DFT results

With rev-vdW-DF2, we obtain for C11H24Cl6Ga2Te2 (P-1) (at 1 GPa) an electron effective mass of 2.55 m_e. Calculations on Cs3TaO4 (Imm2) with HSE yield an electron effective mass of 0.51 m_e. With r²SCAN, we obtain for BeTe (F-43m) an electron effective mass of 0.36 m_e. With r²SCAN, we obtain for Cs2LiIrO6 (Fm-3m) an electron effective mass of 0.99 m_e. Calculations on Li2CaPbCl6 (R3) (+1.5% uniaxial strain along [0001]) with r2SCAN-L yield an electron effective mass of 1.23 m_e. Calculations on C6H4S4 (P21/c) (pressurized to 3 GPa) with mTASK yield an electron effective mass of 0.98 m_e. With OFR2, we obtain for ZnSnAsP (I212121) (+3.6% uniaxial strain along [100]) an electron effective mass of 0.03 m_e. Calculations on Y2SiCrO8 (I-4) (at the lattice parameters of Y2SiMoO8) with mBJ yield an electron effective mass of 4.69 m_e. With LDA, we obtain for CsKPdSe2 (Imm2) an electron effective mass of 0.65 m_e. With HSE, we obtain for ordered Hf0.75Zr0.25O2 (Cmmm) (remark: doubtful) an electron effective mass of 0.94 m_e. Calculations on wolframite-type ScTaO4 (P2/c) with GGA-PBEsol (remark: doubtful) yield an electron effective mass of 1.77 m_e. With GGA-PBEsol, we obtain for Cd2Mg3S3Se2 (Imm2) (under biaxial strain of +1.6% in the (010) plane, other dimensions fixed) an electron effective mass of 0.18 m_e. With GGA-PBEsol, we obtain for Li2TlAsS4 (I-42m) (under biaxial strain of +1.5% in the (100) plane, other dimensions fixed) an electron effective mass of 1.65 m_e. With HSE, we obtain for Cs2NaNF6 (Fm-3m) an electron effective mass of 1.42 m_e. With r2SCAN+D3(BJ), we obtain for Ga3Se2S (P3m1) (under biaxial strain of +1.5% in the (0001) plane) an electron effective mass of 0.19 m_e. Calculations on ZrSn4S4Se6 (P3m1) with rSCAN yield an electron effective mass of 0.52 m_e.